With r²SCAN, we obtain for orthorhombic strontium rhodium silicide Sr2RhSi3 [Fmmm] a mean Bader atomic volume of strontium of 19.2 Å3, a mean Bader atomic volume of rhodium of 27.6 Å3 and a mean Bader atomic volume of silicon of 24.1 Å3.
With r²SCAN, we obtain for La3Y13O24 [C2] a mean Bader atomic volume of lanthanum of 19.3 Å3, a mean Bader atomic volume of yttrium of 13.1 Å3 and a mean Bader atomic volume of oxygen of 16.4 Å3.
Calculations on wolframite-type MnReO4 [P2/c] with r2SCAN+U yield a mean Bader atomic volume of manganese of 9.5 Å3, a mean Bader atomic volume of rhenium of 9.8 Å3 and a mean Bader atomic volume of oxygen of 12.3 Å3.
Calculations on tetragonal barium yttrium fluoride Ba3Y2F12 [P4/mbm] with r²SCAN yield a mean Bader atomic volume of barium of 23.1 Å3, a mean Bader atomic volume of yttrium of 11.6 Å3 and a mean Bader atomic volume of fluorine of 14.3 Å3.
With r2SCAN+rVV10, we obtain for UH12C8O6 [P-1] a mean Bader atomic volume of uranium of 14.7 Å3, a mean Bader atomic volume of hydrogen of 6.1 Å3, a mean Bader atomic volume of carbon of 7.2 Å3 and a mean Bader atomic volume of oxygen of 15.3 Å3.
With r²SCAN, we obtain for orthorhombic zirconium nickel carbide Zr3NiC [Cmcm] a mean Bader atomic volume of zirconium of 15.4 Å3, a mean Bader atomic volume of nickel of 22.6 Å3 and a mean Bader atomic volume of carbon of 14.8 Å3.
With r2SCAN+rVV10, we obtain for rhombohedral NdH2I [R-3m] a mean Bader atomic volume of neodymium of 18.5 Å3, a mean Bader atomic volume of hydrogen of 8.9 Å3 and a mean Bader atomic volume of iodine of 41.5 Å3.
Calculations on monoclinic hafnium titanium carbide Hf2Ti3C4 [C2/m] with r²SCAN yield a mean Bader atomic volume of hafnium of 15.1 Å3, a mean Bader atomic volume of titanium of 8.8 Å3 and a mean Bader atomic volume of carbon of 13.4 Å3.
Calculations on monoclinic SbF5 (antimony pentafluoride) [C2/c] with r2SCAN+rVV10 yield a mean Bader atomic volume of antimony of 8.4 Å3 and a mean Bader atomic volume of fluorine of 14.4 Å3.
With r²SCAN, we obtain for trigonal magnesium zinc tin fluoride MgZnSnF6 [P312] a mean Bader atomic volume of magnesium of 4.5 Å3, a mean Bader atomic volume of zinc of 8.6 Å3, a mean Bader atomic volume of tin of 20.1 Å3 and a mean Bader atomic volume of fluorine of 15.1 Å3.
Calculations on tetragonal Ni-Au-Al compound Ni2AuAl2 [P4/mbm] with r²SCAN yield a mean Bader atomic volume of nickel of 16.9 Å3, a mean Bader atomic volume of gold of 19.7 Å3 and a mean Bader atomic volume of aluminum of 6.0 Å3.
With r²SCAN, we obtain for tetragonal V-Mo-Rh compound VMoRh [P4/nmm] a mean Bader atomic volume of vanadium of 9.8 Å3, a mean Bader atomic volume of molybdenum of 16.1 Å3 and a mean Bader atomic volume of rhodium of 17.2 Å3.
Calculations on triclinic bismuth titanium molybdenum oxide Bi6Ti3MoO18 [P1] with r²SCAN yield a mean Bader atomic volume of bismuth of 17.9 Å3, a mean Bader atomic volume of titanium of 7.2 Å3, a mean Bader atomic volume of molybdenum of 8.6 Å3 and a mean Bader atomic volume of oxygen of 12.8 Å3.
With r²SCAN, we obtain for orthorhombic zirconium manganese germanide ZrMn4Ge6 [Fmm2] a mean Bader atomic volume of zirconium of 15.9 Å3, a mean Bader atomic volume of manganese of 11.9 Å3 and a mean Bader atomic volume of germanium of 18.7 Å3.
Calculations on monoclinic Ac2AgP2O [C2/m] with r²SCAN yield a mean Bader atomic volume of actinium of 23.8 Å3, a mean Bader atomic volume of silver of 22.3 Å3, a mean Bader atomic volume of phosphorus of 27.1 Å3 and a mean Bader atomic volume of oxygen of 15.0 Å3.
With r2SCAN+rVV10, we obtain for SbSe2 [Cmcm] a mean Bader atomic volume of antimony of 22.0 Å3 and a mean Bader atomic volume of selenium of 27.6 Å3.
With r²SCAN, we obtain for hexagonal titanium copper germanide TiCuGe [P-62m] a mean Bader atomic volume of titanium of 11.1 Å3, a mean Bader atomic volume of copper of 13.3 Å3 and a mean Bader atomic volume of germanium of 19.1 Å3.
With r²SCAN, we obtain for monoclinic Ti-Ni-Zn compound Ti2Ni4Zn3 [C2/m] a mean Bader atomic volume of titanium of 9.6 Å3, a mean Bader atomic volume of nickel of 13.6 Å3 and a mean Bader atomic volume of zinc of 12.7 Å3.
Calculations on cubic La-Ir compound La4Ir3 [I-43d] with r²SCAN yield a mean Bader atomic volume of lanthanum of 22.1 Å3 and a mean Bader atomic volume of iridium of 31.0 Å3.
With r2SCAN+rVV10, we obtain for monoclinic Ba6N3Se [P21/m] a mean Bader atomic volume of barium of 35.6 Å3, a mean Bader atomic volume of nitrogen of 21.3 Å3 and a mean Bader atomic volume of selenium of 41.1 Å3.
With r²SCAN, we obtain for monoclinic barium gold indium nitride Ba6AuIn2N [P21/c] a mean Bader atomic volume of barium of 33.8 Å3, a mean Bader atomic volume of gold of 41.1 Å3, a mean Bader atomic volume of indium of 68.2 Å3 and a mean Bader atomic volume of nitrogen of 20.4 Å3.
With r2SCAN+rVV10, we obtain for monoclinic iron vanadium selenide FeVSe2 [P21/c] a mean Bader atomic volume of iron of 11.9 Å3, a mean Bader atomic volume of vanadium of 10.9 Å3 and a mean Bader atomic volume of selenium of 28.3 Å3.
With r²SCAN, we obtain for tetragonal Zr-Nb-Pd compound Zr2NbPd9 [P4/mmm] a mean Bader atomic volume of zirconium of 12.4 Å3, a mean Bader atomic volume of niobium of 13.4 Å3 and a mean Bader atomic volume of palladium of 16.8 Å3.
With r²SCAN, we obtain for tetragonal yttrium iron cobalt boride YFeCoB2 [I-4m2] a mean Bader atomic volume of yttrium of 14.2 Å3, a mean Bader atomic volume of iron of 11.5 Å3, a mean Bader atomic volume of cobalt of 11.7 Å3 and a mean Bader atomic volume of boron of 11.3 Å3.
Calculations on monoclinic La-Mg-Ga compound La3Mg7Ga4 [C2/m] with r²SCAN yield a mean Bader atomic volume of lanthanum of 26.5 Å3, a mean Bader atomic volume of magnesium of 11.7 Å3 and a mean Bader atomic volume of gallium of 43.3 Å3.
Calculations on tetragonal La-Au-Zn-Sn compound La2Au4Zn3Sn [P-4m2] with r²SCAN yield a mean Bader atomic volume of lanthanum of 22.9 Å3, a mean Bader atomic volume of gold of 25.8 Å3, a mean Bader atomic volume of zinc of 14.8 Å3 and a mean Bader atomic volume of tin of 21.9 Å3.
Calculations on rhombohedral Ba-Sr-Ca compound Ba6Sr8Ca [R-3] with r²SCAN yield a mean Bader atomic volume of barium of 57.1 Å3, a mean Bader atomic volume of strontium of 61.0 Å3 and a mean Bader atomic volume of calcium of 78.7 Å3.
With r2SCAN+U+rVV10, we obtain for tetragonal Cs2MnBr4Cl2 [I4/mmm] a mean Bader atomic volume of cesium of 35.4 Å3, a mean Bader atomic volume of manganese of 9.3 Å3, a mean Bader atomic volume of bromine of 35.1 Å3 and a mean Bader atomic volume of chlorine of 30.6 Å3.
With r²SCAN, we obtain for BaCoAl6 [P4/mmm] a mean Bader atomic volume of barium of 25.4 Å3, a mean Bader atomic volume of cobalt of 28.1 Å3 and a mean Bader atomic volume of aluminum of 17.3 Å3.
With r²SCAN, we obtain for rhombohedral Mn-Co-Zn compound MnCo2Zn2 [R-3m] a mean Bader atomic volume of manganese of 11.4 Å3, a mean Bader atomic volume of cobalt of 12.7 Å3 and a mean Bader atomic volume of zinc of 12.2 Å3.
Calculations on KAsO2 [Pbcm] with r²SCAN yield a mean Bader atomic volume of potassium of 19.2 Å3, a mean Bader atomic volume of arsenic of 19.8 Å3 and a mean Bader atomic volume of oxygen of 16.5 Å3.
With r²SCAN, we obtain for hexagonal Y-Mg compound YMg7 [P-6m2] a mean Bader atomic volume of yttrium of 50.0 Å3 and a mean Bader atomic volume of magnesium of 20.6 Å3.